Simulation summary

Within PBEsol, Sc2InBN4 (space group No. 10) (remark: doubtful: the gap is so narrow that the bands may be inverted) is found to have an electron effective mass of 0.29 m_e.

Within SCAN, Sb2O5 (space group P21/c) is found to have an electron effective mass of 0.24 m_e.

Within PBE, LuTaO4 (space group No. 109) is found to have an electron effective mass of 1.05 m_e.

HgP2 (space group No. 14) (in the unit cell of ZnP2) was studied in PBE+D3 (remark: doubtful), where its electron effective mass equals 0.66 m_e.

Within LDA, Ga2Al2AsSb3 (space group No. 160) (under uniaxial strain of -2.25% in the [0001] direction) (remark: doubtful: the gap is so narrow that the bands may be inverted) is found to have an electron effective mass of 0.10 m_e.

Within PBEsol, a 2D sheet of HfSn3Se6S2 (remark: doubtful: the gap is so narrow that the bands may be inverted) is found to have an electron effective mass of 0.36 m_e.

KYHf2O6 (space group No. 38) was studied in r2SCAN (remark: doubtful), where its electron effective mass equals 1.02 m_e.

LiAlHf2O6 (space group No. 25) was studied in PW91, where its electron effective mass equals 0.50 m_e.

Li2CrO4 (space group No. 63) was studied in r2SCAN (remark: doubtful), where its electron effective mass equals 2.28 m_e.

In2Ga2PSbAs2 (space group No. 5) (at 6 GPa) was studied in PBE, where its electron effective mass equals 0.03 m_e.

When SiO2 (amorphous) is measured, the electron mass is 0.5 m_e (film, tunnelling effective mass, thermally grown thin oxide, Fowler-Nordheim tunnelling). SiO2 (space group P6422) (+4.5% uniaxial strain along [1-100]) was studied in PBE, where its electron effective mass equals 0.52 m_e.

Within BLYP, KLiH2S2 (space group No. 115) (at 4 GPa) is found to have an electron effective mass of 0.46 m_e.

Within PBEsol, Al4P2AsSb (space group No. 25) is found to have an electron effective mass of 0.27 m_e.

Within rev-vdW-DF2, MgSnS2 (space group No. 99) is found to have an electron effective mass of 0.36 m_e.

InGaAl2O6 (space group No. 146) ((0001) biaxial strain, ε = +1.5%) was studied in LDA, where its electron effective mass equals 0.29 m_e.

zinc-blende AlP (space group No. 216) was studied in PBEsol, where its electron effective mass equals 0.32 m_e.